First-principles data

When SnPb4S2Te3 (I4mm, no. 107) (-1.6% isotropic strain within the (001) plane) is calculated with PET-OMAD-S (machine-learned potential), the E(ε) − E(0) is 6.546 meV/atom and the average in-plane stress (σ_xx + σ_yy)/2 (tensile > 0) is -2.286 GPa.
When Y2C3N6 (C2/m, no. 12) (+1.2% isotropic strain within the (001) plane) is calculated with DFT (PBEsol), the E(ε) − E(0) is 1.653 meV/atom and the average in-plane stress (σ_xx + σ_yy)/2 (tensile > 0) is 1.939 GPa.
We ran PET-OMat-S (machine-learned potential) on Al2Ga2N3As (P3m1, no. 156) (-1.2% [0001] uniaxial strain) and found that its E(ε) − E(0) is 1.294 meV/atom and its uniaxial stress (+ tensile, − compressive) is -2.634 GPa.
We ran PBEsol+D3(BJ) on ordered Cd0.25Hg0.75S (R3m, no. 160) (+2.4% [1-100] uniaxial strain, lateral dimensions fixed) and found that its E(ε) − E(0) is 3.971 meV/atom and its uniaxial stress (+ tensile, − compressive) is 2.146 GPa.